According to finite-field PBEsol, those unreacted O-H bonds that were held in place (4 per cell) around the step O-H* + SiMe2(NMe2)2 → O-SiMe(NMe2)2* + CH4 on alpha-cristobalite SiO2 (101) surface carrying 4.9 × 10¹⁴ single silanols/cm² (1.6 nm² cell) (remark: not checked against measurements; each bond is taken as a local mode) has a ΣI_IR of their stretches (before the step, E ∥ surface normal) of 24 km/mol.
According to DLPNO-CCSD(T)/CBS//B3LYP-D4 plus ωB97M-V/SMD solvation with no outer waters, the formation of [TiO(C2H3NO2)(OH)2]²⁻ and 2 H2O from [TiO(OH)4]²⁻ and C2H5NO2 in aqueous solution (ligand, in any protonation state: acetohydroxamate) (remark: not checked against measurements, and ωB97M-V/SMD's mean absolute error on binding constants is 9.3 log units) has a logarithm of the equilibrium constant (log_10 K) at 25 °C of 12.2.
At the r²SCAN level, an O atom (bonded to 2 Ga and 2 Zn at 1.90 to 2.05 Å) in gallium zinc oxide (amorphous, 1 Ga per 2 Zn) (defect-free, quenched sample 6) (remark: such values missed their lab check; a learned potential made the glass) shows a nuclear quadrupole coupling constant C_Q of ¹⁷O of 2.70 MHz and an EFG tensor asymmetry of 0.65.
At the r2SCAN+rVV10 level, a polar Pca2_1 ZrO2(001) slab between the Ti faces of two TiN(111) electrodes shorted together (8 cation planes thick, rock-salt TiN strained to fit the film, abrupt single-domain model, polarization counted from cubic fluorite, with 1 O removed for each outermost cation at its top interface, polarized away from the top interface, at the interface that the polarization points away from) (remark: not checked against measurements) shows a 2D density of Zr(film)···Ti(electrode) close contacts of 25.0 per nm², a minimum Zr(film)–Ti(electrode) interatomic distance d_min of 3.02 Å and a mean contact distance between the film's zirconium and the electrode's titanium atoms of 3.33 Å.
According to ωB97M-V//r2SCAN+rVV10, the reaction SiH3* → SiH2* + H* (decomposition of an adsorbed fragment; the group's H moves to a surface In atom that is two bonds from its site, and its Si atom bonds to a surface As atom that is bonded to its site) at two bonded surface atoms (In-SiH3 and As-H) on otherwise clean InAs(110) (1.57 nm² cell) (remark: r2SCAN+rVV10 missed its lab check on barriers) has an Ea of 1.84 eV and an activation energy of the reverse reaction of 0.97 eV.
At the r2SCAN-D4//ωB97X-D3(BJ) level, the gas-phase dissociative ionization e⁻ + VEt3(OH) → VEt2(OH) + C2H5⁺ + 2 e⁻ (remark: not checked against measurements) shows a reaction threshold energy from thermochemistry at 0 K of 10.34 eV.
At the HISS level, interstitial O near the interface of Al2O3 on 4H-SiC(0001) (0.4 Å into the amorphous Al2O3 from interface 2, the C face, (000-1), of 4H-SiC against Al2O3, bonded to 1 C + 2 Si at charge +2, bonded to 1 Al + 1 C at charge -2) (remark: one site in one model; a metastable level in HSE06; includes a wider rearrangement of the stack; involves a charge that breaks a bond of the interface's own; not converged with the cell's size; the same calculation in HSE06 missed its lab check) shows an Et − Ev (0/-1), 4H-SiC of 2.28 eV and an Et − Ev (-1/-2), 4H-SiC of 0.52 eV.
At the HSE06 on r2SCAN geometries level, a Zn atom (bonded to 4 O; to 5 O without the defect; 2.35 Å from the defect) at an O vacancy (charge +2; the missing O was bonded to 5 Zn; nearest metals Zn at 2.3 Å, Zn at 2.3 Å, Zn at 2.4 Å, Zn at 2.6 Å and Zn at 2.7 Å) in gallium zinc oxide (amorphous, 1 Ga per 5 Zn) (remark: such values missed their lab check; a learned potential made the glass; includes a lasting rearrangement of the glass; the sign means little, as η is near 1) shows a ⁶⁷Zn C_Q of -16.4 MHz.
According to ωB97X-D3(BJ), the reactant complex of the gas-phase ligand exchange ZrCl4 + Ga(CH3)3 → Zr(CH3)Cl3 + Ga(CH3)2Cl (singlet) has a ΔS(298 K, 1 bar) relative to separated reactants of -183.9 J/(mol K), a r(Zr–Ga) for the extra bond linking the two reactants of 2.79 Å, an order of the additional zirconium-gallium bond between the two reacting species from Mayer analysis of 0.17, a r(Zr–C) for the extra bond linking the two reactants of 2.69 Å, an order of the additional zirconium-carbon bond between the two reacting species from Mayer analysis of 0.31 and a Hirshfeld fragment charge (first reactant) of -0.16 e.
At the r²SCAN level, a Zn atom (bonded to 4 O at 1.92 to 2.10 Å) in amorphous In-Ga-Zn-O (In:Ga:Zn = 1:1:2) (defect-free, quenched sample 7) (remark: such values missed their lab check; a learned potential made the glass) shows a ⁶⁷Zn C_Q of 19.2 MHz and an EFG tensor asymmetry of 0.72.
According to RPBE//rev-vdW-DF2, the reaction Mo(N(CH3)2)4* + H* → Mo(N(CH3)2)3* + HN(CH3)2* on Si-terminated Mo5Si3(110) (remark: this method puts whole depositions too far uphill) has a reaction energy with each species adsorbed separately of -0.25 eV.
At the ωB97M-V/SMD//B3LYP-D4 level, Si–Si scission by aqueous HF/H3O⁺ in Si(SiH3)3-SiH3 (Si cluster model) (3 further explicit waters, etchant at 1 mol/L, its parts already together, direct path with no adduct) (remark: this method missed its lab check) shows a Gibbs free energy of association of the separated reactants into the reactant complex at 25 °C of 32.4 kJ/mol, a relative free energy of the TS (Si-F formation, Si-Si cleavage and 3 H transfers, separated reactants = 0, 25 °C) of 170.5 kJ/mol and a Gibbs free energy of the product complex relative to the separated reactants at 25 °C of -30.3 kJ/mol.
At the DD-RSH-CAM level, a Si interstitial in MgZn3Se4 (magnesium zinc selenide) [No. 215] (an ordered alloy) shows a Si–Se nearest-neighbour bond length for charge +2 of 2.46 Å, a Si–Se nearest-neighbour bond length for charge +1 of 2.34 Å, a Si–Zn nearest-neighbour bond length for charge 0 of 2.30 Å, a Si–Se nearest-neighbour bond length for charge -1 of 2.27 Å and a Si–Zn nearest-neighbour bond length for charge -2 of 2.31 Å.
At the optB88-vdW//rev-vdW-DF2 level, Rh(hfac)(CO)2 adsorbed on Rh(211) precovered with 5.6 CH3 per nm² (1.78 nm² cell, hfac: hexafluoroacetylacetonate) (remark: the same calculation in rev-vdW-DF2 missed its lab check on clean surfaces) shows an Ead (negative = bound) of -1.82 eV and a ΔE_ads relative to the clean surface (positive = weaker adsorption) of 2.10 eV.
At the r²SCAN level, interstitial H near the interface of SiO2 on relaxed Si0.25Ge0.75(001) (2.8 Å into the amorphous SiO2 from interface 2, bonded to 1 Ge at charge +1, bonded to 1 H at charge -1, Fermi level at the VBM of Si0.25Ge0.75, against H2 molecules) (remark: one site in one model; its depth differs with its charge; not checked against measurements) shows an E^f (q = +1) of 0.97 eV.
At the PBEsol on r2SCAN geometries level, vacancy-mediated Sc diffusion in OsAl intermetallic [No. 221] (starting from Sc on Os's site and a vacancy of Os, whose lowest pair has Sc moved to Al's site, rich limits set by the pure elements or spontaneous vacancies, ignoring other compounds) (remark: the same calculation in r2SCAN missed its lab check; an upper bound; diffusion in real samples may be far faster) shows an Os-rich activation energy for diffusion via equilibrium vacancies of 4.18 eV and an Al-rich activation energy for diffusion via equilibrium vacancies of 3.48 eV.